PdZr2H2 (I4/mmm, no. 139) by phonons alone in r2SCAN, at 300 K -> electron mean free path λ at 300 K (r2SCAN) 2.0 nm